Computed values

ordered W0.5Mo0.5O2 (space group Amm2) | rev-vdW-DF2 (remark: without LO-TO splitting) | maximum zone-center phonon frequency (no LO-TO splitting) 707 cm^-1
Hg4AgAl3 (space group P4/mmm) | PET-MAD-S 1.6 (machine-learned potential) (remark: without LO-TO splitting) | maximum zone-center phonon frequency (no LO-TO splitting) 198 cm^-1